DFT results

HSE run on O vacancy near the interface of SiO₂ on Si-strained Si₀.₇₅Ge₀.₂₅(001), 5.7 Å into the amorphous SiO2 from interface 1, total charge +1, reaction: Si-H-Si → Si-Si + H on a nearby anion (remark: one path at one site in one model; not checked against measurements) finished: Ea,fwd = 2.46 eV
HSE run on Ga dangling bond back-bonded to three N atoms near the interface of SiO₂ on the polar faces of Al₀.₂₅Ga₀.₇₅N, 0.6 Å into the Al0.25Ga0.75N from interface 1, the metal face, (0001), of Al0.25Ga0.75N against SiO2, total charge 0, reaction: among the atoms of Ga-H + HF, a step that breaks Ga-H and O-H and forms Al-F, Ga-O, Ga-O and H-H (remark: one path at one site in one model; a more direct path may be much lower; may include a change elsewhere in the stack; more than one step, with one saddle converged; not checked against measurements) finished: Ea,fwd = 0.88 eV, back-reaction barrier, Eb,rev = 0.28 eV
r²SCAN+rVV10 run on C dangling-bond center (C occupying an outermost-layer Si site, three back bonds to C) near the interface in model 4 of SiO₂ on the (0001) and (000-1) faces of 4H-SiC, 0.9 Å into the 4H-SiC from interface 1, the Si face, (0001), of 4H-SiC against SiO2, total charge 0, reaction: C-Cl + H2O → C-OH + HCl (remark: one path at one site in one model; an end point may not be fully relaxed; the path dips below its start; not checked against measurements) finished: Ea,fwd = 2.22 eV, energy of reaction (final minus initial state) = 0.14 eV
r²SCAN run on O dangling bond on a single Si near the SiO₂/Si(111) interface (model 2), 0.7 Å into the amorphous SiO2 from interface 2, total charge 0, reaction: O-H → bare O + H in a nearby bond (remark: one path at one site in one model; not checked against measurements) finished: Ea,fwd = 2.73 eV, back-reaction barrier, Eb,rev = 0.75 eV, energy of reaction (final minus initial state) = 1.98 eV